Simulation summary

[r²SCAN, from the Fermi surface] D019 Ti3Ga in P63/mmc: mean plasma frequency = 2.43 eV
[r²SCAN, from the Fermi surface] ordered Ga0.2Al0.8 in I4/mmm: mean plasma frequency = 11.49 eV
[r²SCAN+rVV10, from the Fermi surface] W3O6(P2O7) in P-62m: mean plasma frequency = 2.80 eV
[r²SCAN, from the Fermi surface] CaCu4Si3 in P4/mmm: mean plasma frequency = 5.98 eV